CaIn₂P₂ (P6₃/mmc) by r2SCAN+rVV10 → formation energy -0.77 eV per atom
FeGa₃ (P4₂/mnm), O interstitial defect by DFT-r2SCAN → binding energy of one added O atom 1.52 eV, volume that one added O atom takes up 6.7 Å³, change of the cell's net moment with one O atom added 0.00 μB
Lu₃In (P6₃/mmc) by DFT-r2SCAN (remark: the magnetic order is undecided) → magnetic moment 0.33 μB per atom
Zr₂NiAl₃(12-32) (R-3m) by DFT-r2SCAN → surface energy 2.04 J/m²